Simulation summary

low-density a-InGaZnO$_4$ model with ρ = 4.75 g·cm⁻³, O atom (bonded to 3 In; to 4 In without the defect; 3.54 Å from the defect) at interstitial H (charge -1; as a hydroxyl; nearest metals Zn at 2.5 Å, In at 2.7 Å, In at 2.7 Å, Ga at 2.9 Å and Ga at 3.6 Å) by LAK on r2SCAN geometries (remark: such values missed their lab check; a learned potential made the glass; it may ionize in a larger cell; metals trap two of the electrons, and in HSE06 such forms are almost never as stable as charge +1) => ¹⁷O QCC (C_Q) 3.50 MHz
amorphous oxide of In and Ga in the atomic ratio 3:1, O atom (bonded to 1 In and 2 Ga; 3.10 Å from the defect) at interstitial H (charge +1; as a hydroxyl; nearest metals In at 2.8 Å, Ga at 2.9 Å, In at 2.9 Å, In at 3.1 Å and In at 3.1 Å) by r²SCAN (remark: such values missed their lab check; a learned potential made the glass; includes a lasting rearrangement of the glass) => ¹⁷O QCC (C_Q) 5.42 MHz, electric field gradient asymmetry parameter 0.53
amorphous oxide of In and Ga in the atomic ratio 1:2, O atom (neighbours Ga at 1.90 Å (which has 4 O), Ga at 2.06 Å (5 O), Ga at 2.09 Å (5 O), In at 2.32 Å (6 O); 2.08 Å from the defect) at an O vacancy holding one H (charge +1; as H on metal; the missing O was bonded to 1 In and 3 Ga; nearest metals Ga at 2.1 Å, Ga at 2.1 Å, In at 2.2 Å, Ga at 2.4 Å and Ga at 3.2 Å) by LAK on r2SCAN geometries (remark: such values missed their lab check; a learned potential made the glass) => ¹⁷O QCC (C_Q) 3.17 MHz, electric field gradient asymmetry parameter 0.29
amorphous In-Ga-Zn-O (In:Ga:Zn = 2:1:1), O atom (bonded to 3 In; 3.68 Å from the defect) at an O vacancy (charge +2; the missing O was bonded to 2 In and 1 Zn; nearest metals In at 2.2 Å, Zn at 2.4 Å, In at 2.4 Å, In at 3.1 Å and Zn at 3.2 Å) by HSE06 on r2SCAN geometries (remark: such values missed their lab check; a learned potential made the glass) => ¹⁷O QCC (C_Q) 5.93 MHz
amorphous In-Ga-Zn-O (In:Ga:Zn = 1:1:4), O atom (bonded to 1 In, 1 Ga and 1 Zn; to 1 In, 2 Ga and 1 Zn without the defect; 3.97 Å from the defect) at interstitial H (charge -1; as a hydroxyl; nearest metals Ga at 2.4 Å, Zn at 2.5 Å, Zn at 2.6 Å, Ga at 2.8 Å and Ga at 3.0 Å) by HSE06 on r2SCAN geometries (remark: such values missed their lab check; a learned potential made the glass; it may ionize in a larger cell; metals trap two of the electrons, and in HSE06 such forms are almost never as stable as charge +1) => ¹⁷O QCC (C_Q) 4.03 MHz
amorphous In-Ga-Zn-O (In:Ga:Zn = 2:2:1), O atom (bonded to 1 In and 2 Ga; 2.52 Å from the defect) at interstitial H (charge +1; as a hydroxyl; nearest metals Ga at 2.4 Å, Zn at 2.6 Å, In at 2.7 Å, Ga at 2.8 Å and In at 2.9 Å) by LAK on r2SCAN geometries (remark: such values missed their lab check; a learned potential made the glass; the sign means little, as η is near 1) => ¹⁷O QCC (C_Q) 4.42 MHz
amorphous In-Ga-Zn oxide (In:Ga:Zn = 1:1:2), O atom (bonded to 1 Ga and 2 Zn; 3.71 Å from the defect) at interstitial H (charge +1; as a hydroxyl; nearest metals Ga at 2.3 Å, Zn at 2.4 Å, Zn at 2.5 Å, Zn at 2.6 Å and In at 3.1 Å) by LAK on r2SCAN geometries (remark: such values missed their lab check; a learned potential made the glass) => ¹⁷O QCC (C_Q) 4.77 MHz
amorphous In-Ga-Zn-O (In:Ga:Zn = 2:1:2), O atom (bonded to 2 In and 2 Zn at 2.02 to 2.19 Å), non-defective cell, melt-quench realization 2 by r2SCAN with semicore states (remark: such values missed their lab check; a learned potential made the glass) => ¹⁷O QCC (C_Q) 3.41 MHz